Computed values

Compound & System & Method & Remark & Quadrupole coupling C_Q of ¹⁷O [MHz] \\
\hline
InGaZnO$_4$ with an amorphous structure & O atom (bonded to 1 In and 2 Ga; 3.26 Å from the defect) at interstitial H (charge +1; as a hydroxyl; nearest metals In at 2.6 Å, Ga at 2.7 Å, Zn at 2.7 Å, Zn at 2.8 Å and Ga at 3.0 Å) & HSE06 on r2SCAN geometries & such values missed their lab check; a learned potential made the glass & 5.16 \\